Computed values

a-In–Ga–Zn–O with cation ratio In:Ga:Zn = 5:1:6, O atom (neighbours Ga at 1.97 Å (which has 5 O), Zn at 2.06 Å (5 O), In at 2.11 Å (5 O), In at 2.24 Å (6 O); 2.59 Å from the defect) at an O vacancy (charge 0; the missing O was bonded to 3 In and 1 Zn; nearest metals In at 1.5 Å, Zn at 1.8 Å, In at 2.3 Å, In at 2.9 Å and Zn at 3.3 Å), 1 eV line broadening, absolute energy scale set by the measured peak of ZnO by r2SCAN with a full core hole (remark: not checked against measurements; a learned potential made the glass) => O K-edge XANES peak height (absolute cross section, peak 1 of 2) 1.08 Mb, σ_peak (O K-edge, 2nd of 2 peaks) 0.45 Mb
amorphous ZrO2 on amorphous Al2O3, O atom (bonded to 3 Al at 1.76 to 1.83 Å; 2.4 Å from the defect's centre; 3.8 Å into the amorphous Al2O3 from the interface) at an O vacancy (charge +2; 3.1 Å into the amorphous Al2O3 from the interface) in a stack by HSE06 (remark: one small model of the interface; includes a wider rearrangement of the stack; atoms move off their sites; the defect has rebonded away from its first site) => q_O (IAO, ground state) -0.89 e
surface Al vacancy on Al-terminated CuAl(110) (C2/m phase), ideal bulk cut, most stable termination, unit cell with β = 125° by r2SCAN + transition-state theory with r2SCAN vibrations (remark: this method missed its lab check on pure metals' adatoms; a lower form of the defect may exist; this ideal face wouldn't be stable in equilibrium; the path runs obliquely to this direction) => log10 of the defect diffusion coefficient in cm²/s at 300 °C perpendicular to [1-10] -8.0, log10 surface mass diffusivity δD [cm³/s], stoichiometric crystal, across [1-10], 100 °C -23.0, log10 surface mass diffusivity δD [cm³/s], stoichiometric crystal, across [1-10], 300 °C -18.1, log10 surface mass diffusivity δD [cm³/s], stoichiometric crystal, across [1-10], 400 °C -16.7
α-quartz SiO2 in P3221, substitutional Pb on the Si site (Pb(Si)), charge +1, spin 1/2, about C1 symmetry, nucleus: O with 1 Si at 1.70 Å and 1 Pb at 2.21 Å, with the most spin by r2SCAN on HSE06 geometries (remark: HSE06, which gave the structure, may spread the hole too far) => e²qQ/h for ¹⁷O -9.16 MHz, net spin within the atom's Voronoi cell 0.676 electrons
bare amorphous InGaZnO4, surface In atom (bonded to 4 O, and to F of the adsorbate; 1.2 Å below the adsorbate-free surface's top heavy atom) beside reacted ClF3 (split into ClF2 (on In and O) and F (on Zn)), coverage 0.86 per nm² by HSE06 ΔSCF on r2SCAN+rVV10 geometries (remark: its lab check passed, but had no case like this; one small patch, and a learned potential made the glass; other products may be lower) => indium 3d5/2 core-electron binding energy shift (ΔCEBE) from the same level in the substrate 0.78 eV
MeOH adsorbed on a free monolayer of MoS2, intact molecule, surface coverage 0.72 nm^-2 by r2SCAN+rVV10 => substrate deformation energy E_def,sub 0.00 eV, distortion energy of the adsorbate, E_dist,ads 0.00 eV, interaction energy between the deformed adsorbate and the deformed surface -0.24 eV, dispersion component of the adsorption energy from the nonlocal correlation functional -0.14 eV, change in zero-point vibrational energy on adsorption 0.02 eV, maximum adsorbate vibrational wavenumber (harmonic approximation) 3807 1/cm
the reaction TiBr3* → TiBr2* + Br* on Al-terminated γ-TiAl(110) by rev-vdW-DF2 (remark: this method missed its lab check) => Ea from the adsorbed reactant 0.35 eV
Mo in Im-3m, atomic carbon adsorbed on the (110) surface, C adsorbed at the step and coordinated to 2 Mo in the edge row and 2 Mo in the terrace, on unreconstructed stepped (5 4 -1) with 11.5 Å terraces and steps parallel to [1-11], one C every 8.1 Å along the step by PBEsol (remark: converged only to about 0.04 eV) => work function minus that of the bare surface -0.05 eV